First-principles data

Crystal  Symmetry  System  Theory  Remark  Result
cubic Cd3O4Zn  P-43m  -  WC  -  lowest optical phonon at the zone centre (negative if imaginary) 72.60 cm⁻¹
cubic Ga3Sc  Fm-3m  -  HSE06 hybrid DFT  -  density of states within about 0.2 eV of the Fermi level 0.534 states/eV per atom; mean Fermi velocity 8.567 10⁵ m/s
Ge3S4Se2  P3m1  -  HSE06+D3(BJ)  -  theoretical band gap 0.62 eV
trigonal Mo2Se5Te3Ti2  P3m1  (0001) plane strained biaxially by +2%  vdW-DF-cx  -  density of states within about 0.4 eV of the Fermi level 0.383 states/eV per atom; energy relative to the unstrained cell 7.108 meV/atom; mean in-plane stress, positive in tension 2.666 GPa
Y3ScO  Pm-3m  -  HSEsol  -  density of states within about 0.4 eV of the Fermi level 0.954 states/eV per atom
monoclinic Ca2Cl6Pb  C2/m  -  rVV10  -  lowest optical phonon at the zone centre (negative if imaginary) 20.73 cm⁻¹
MoN2F4  P-1  -0.8% uniaxial strain along [100]  LDA+SOC  -  magnetic moment 0.28 μB/atom
rhombohedral AlAs4B3  R3m  lattice parameters set to AlB3P4 values  PET-MAD-S 1.6 (machine-learned potential)  without LO-TO splitting  highest zone-center phonon 794 cm-1
rhombohedral GeO3Ti  R-3  -  r2SCAN meta-GGA  without LO-TO splitting  highest zone-center phonon 698 cm-1
triclinic Cd3Mg2O6Zn  P1  -  r2SCAN meta-GGA  -  electron effective mass 0.22 m_e
hexagonal MoSe3  P6322  -  DFT (PBEsol)  without LO-TO splitting  highest zone-center phonon 280 cm-1
cubic AsNb3  Pm-3n  -  DFT-LDA  -  density of states within about 0.2 eV of the Fermi level 0.552 states/eV per atom